DFT results

r2SCAN meta-GGA run on Zr4N2O5 [I4cm], -1% isotropic strain within the (110) plane finished: strain component in the direction normal to (110) = 0.848 %
vdW-DF2 run on InGa3N2As2 [Cmm2] (remark: doubtful: it includes the strain energy of another functional's geometry) finished: formation energy = 0.01 eV/atom
GGA-PBEsol run on Mg2SnTe4 [I-42m] (remark: doubtful) finished: direction-averaged optical dielectric constant = 8.336, n∞ (orientational average) = 2.887
MACE-MPA-0 (machine-learned potential) run on ordered Ba0.5Ca0.5YO4 [Cm] finished: bulk elastic modulus = 67 GPa
SCAN run on K2CuAgHf2Se6 [Amm2] finished: calculated Eg = 0.70 eV
rVV10 run on C2H6N4Se2 [P2_1/c], +1.5% isotropic strain within the (001) plane finished: orientationally averaged effective hole mass (harmonic average) = 1.244 mₑ, total energy per atom referenced to zero strain = 0.451 meV/atom, average in-plane stress (tensile positive) = 0.399 GPa
HSE06+D3 run on ZrSnPtSe6 [P3m1], +2% isotropic strain within the (0001) plane finished: cell length a = 3.832 Å, unit cell dimension c = 17.66 Å, volumetric mass density = 6.500 g cm⁻³, average nearest-neighbor distance = 2.642 Å, min. Se–1NN distance = 2.526 Å, distance from Se to its farthest first-shell neighbor = 2.705 Å
GGA-PBEsol run on NbMo2CrN4 [P3m1], P3m1 order with 9% unlike pairs finished: calculated Eg = 0.00 eV